- orthorhombic LaPdIn2Si in Imm2: r2SCAN density 7.524 g/cm³, mean distance to the nearest neighbour 2.739 Å, lattice constant a 4.310 Å, lattice constant b 4.441 Å, lattice constant c 11.60 Å, mean distance from the In site to its first shell of neighbours 2.744 Å
- rhombohedral SrCaPtAl in R3m: SevenNet-l3i5 (machine-learned potential) bulk modulus 20 GPa
- rhombohedral Mg2InNbO6 in R3: r2SCAN hole mass (harmonic mean over directions) 1.834 m_e, shear modulus (Hill average) 82.37 GPa, Young's modulus (Hill average) 211.8 GPa, elastic constant C11 293.4 GPa, elastic constant C12 125.6 GPa
- monoclinic Ni4LiSb in C2/m: HSE06 bulk modulus 147 GPa
- trigonal Y2In3Ga3P8 in P3m1: r2SCAN (remark: without LO-TO splitting) highest zone-center phonon frequency 387 cm-1
- orthorhombic WBiO4 in Pnc2: r2SCAN volume 14.6 Å³/atom
- rhombohedral CuAlTe2 in R3m: r2SCAN volume 27.5 Å³/atom
- monoclinic AlNbO4, uniaxial [010] strain of +3%: r2SCAN (remark: doubtful: two programs disagree under PBEsol) shortest distance from O to its first shell of neighbours 1.792 Å